formula; functional; remark; energy of reaction with all species adsorbed separately [eV]
H2O_ad + O_ad → 2 OH_ad on the mixed Ni–Si termination of NiSi(111); rev-vdW-DF2; not checked against measurements; -0.89
N loss from adsorbed MoNCl3 to give MoCl3* and N* on β-Mo2N(001) with Mo/N termination; r2SCAN+rVV10//rev-vdW-DF2; this method puts whole depositions too far uphill; 0.53
the reaction Ta(NH2)F5* → Ta(NH2)F4* + F* on N-terminated ε-TaN(10-11); RPBE//rev-vdW-DF2; "this method puts whole depositions too far uphill; a bond is so stretched that an adsorbate may be little more than its pieces"; -2.04
reaction Mo(CH3NCH2)(N(CH3)2)3* → Mo(N(CH3)2)3* + CH3NCH2* on Mo(110); rev-vdW-DF2; this method puts whole depositions too far uphill; -1.15